First-principles data

| Formula | Symmetry | System | Theory | Calculated lowest direct bandgap [eV] |
|---|---|---|---|---|
| tetragonal ordered Mg₀.₂₅Hg₀.₅Zn₀.₂₅Te | P4̄m2, #115 | uniaxial strain ε = +1% along [001] | GGA-PBEsol | 0.313 |
| C25H23NSe | C2 | - | HSE06+D3(BJ) | 2.651 |
| Mg2Pb3SSe4 | R3m | - | GW (G0W0 from r2SCAN) | 1.701 |
| orthorhombic Bi₂TeO₆ | Cmce, #64 | +2% strain along [010], no Poisson relaxation | DD-r2SCANH | 3.185 |